compound, symmetry, case, functional, remark, surface energy [J/m^2]
GaAuTe3, "P-1, #2", "(010)-oriented surface, 12.8 Å thin film", PET-OMat-S+D3(BJ) (machine-learned potential), -, 0.43
Nb2C, "P-3m1, #164", "(10-10)-oriented surface, 10.8 Å thin film", PET-OMat-S (machine-learned potential), -, 2.76
NiCs2Br5, "I4mm, #107", "(100)-oriented surface, 7.5 Å thin film", DFT (r2SCAN), -, 0.13
La4GeSb, "P21/m, #11", "(100)-oriented surface, 12.2 Å thin film", HSEsol, doubtful: it includes the strain energy of another functional's geometry, 1.07
Mn2La2O3Se2, "I4/mmm, #139", "(100)-oriented surface, 6.0 Å thin film", SevenNet-l3i5 (machine-learned potential), not the ground state, 0.74
Cs2AgAuCl2Br4, I4/mmm, "(100) surface, 7.5 Å film", DFT (PBEsol), -, 0.14
ScYTe, "P4/nmm, #129", "(100)-oriented surface, 10.5 Å thin film", DFT (PBEsol), -, 1.01
SrH4N2, "I41/amd, #141", "(110)-oriented surface, 7.7 Å thin film", hybrid DFT (HSE06), -, 0.30
CdMgS2, "Pna21, #33", "(100)-oriented surface, 7.1 Å thin film", HSEsol, doubtful: it includes the strain energy of another functional's geometry, 0.49
AlZnAuSc, "F-43m, #216", "(110)-oriented surface, 4.5 Å thin film", DFT (r2SCAN), -, 1.21
SrCu3, P63/mmc, "(10-10) surface, 10.8 Å film", DFT (PBEsol), -, 1.33
KNa2Sb, Fm-3m, "(110) surface, 13.6 Å film", MACE-MPA-0 (machine-learned potential), -, 0.33
Al3CrLa3Ge2, "P-62m, #189", "(10-10)-oriented surface, 18.6 Å thin film", r2SCAN+rVV10, doubtful: it includes the strain energy of another functional's geometry, 1.24
V2NiO6, "Amm2, #38", "(010)-oriented surface, 10.7 Å thin film", DFT (PBEsol), -, 0.36
Sn6AuNi3, "R-3m, #166", "(11-20)-oriented surface, 8.5 Å thin film", MACE-MPA-0 (machine-learned potential), -, 0.67
AgAu2RhSc4, "R-3m, #166", "(11-20)-oriented surface, 7.1 Å thin film", hybrid DFT (HSE06), doubtful: it includes the strain energy of another functional's geometry, 1.21
Ti2NbSiC4, "P3m1, #156", "(11-20)-oriented surface, 4.9 Å thin film", optB88-vdW, doubtful: it includes the strain energy of another functional's geometry, 2.09
Cs2GeSeTe, P21/m, "(010) surface, 8.8 Å film", hybrid DFT (HSE06), doubtful: it includes the strain energy of another functional's geometry, 0.10
CoPSe, "Pbca, #61", "(001)-oriented surface, 16.6 Å thin film", WC, doubtful: it includes the strain energy of another functional's geometry, 0.85
NbRu3, I4/mmm, "(100) surface, 3.8 Å film", HSE03, doubtful: it includes the strain energy of another functional's geometry, 2.81
Al5Cu2, "I4/mmm, #139", "(101)-oriented surface, 8.3 Å thin film", MACE-MPA-0 (machine-learned potential), -, 1.06
TaHfSi, "I4/mmm, #139", "(001)-oriented surface, 14.5 Å thin film", vdW-DF-cx, -, 2.31
CuRb2Cs3Sb2, "R-3m, #166", "(11-20)-oriented surface, 12.5 Å thin film", HISS, doubtful: it includes the strain energy of another functional's geometry, 0.25
In3PdRh2Y3, "P-62m, #189", "(10-10)-oriented surface, 12.9 Å thin film", PET-MAD-S 1.6 (machine-learned potential), -, 1.34
Al5P4As, "Cm, #8", "(010)-oriented surface, 7.8 Å thin film", DFT (PBEsol), -, 0.94
BiCuBaTe3, "P21/m, #11", "(010)-oriented surface, 4.4 Å thin film", PET-OMat-S+D3(BJ) (machine-learned potential), -, 0.46
Sr2Ag, Pnma, "(100) surface, 8.8 Å film", DFT (PBEsol), -, 0.49
Pd4Ag3Ga, I4/mmm, "(100) surface, 6.2 Å film", HSEsol, doubtful: it includes the strain energy of another functional's geometry, 1.31
SnIrCa, "P4/nmm, #129", "(100)-oriented surface, 6.6 Å thin film", DFT (r2SCAN), -, 0.92
NbV4Mn5, P4/mmm, "(101) surface, 11.3 Å film", DFT (PBEsol), -, 3.58
Ag2Ca3, "P4/mbm, #127", "(100)-oriented surface, 12.0 Å thin film", HSE12s+SOC, doubtful: it includes the strain energy of another functional's geometry, 0.63
Zn2CdS2Te, "P3m1, #156", "(11-20)-oriented surface, 10.2 Å thin film", SG4, doubtful: it includes the strain energy of another functional's geometry, 0.26